DFT results

The (001) surface of C4N4S3 (Pbcn) was studied in r²SCAN+rVV10, where its surface energy equals 0.16 J/m². Within G0W0@r²SCAN, beta-ZrNI (start: r²SCAN) is found to have a smallest direct energy gap from single-shot GW with r²SCAN orbitals and eigenvalues of 2.85 eV and an energy difference between the lowest direct and fundamental quasiparticle gaps (G₀W₀, r²SCAN starting point) of 0.84 eV.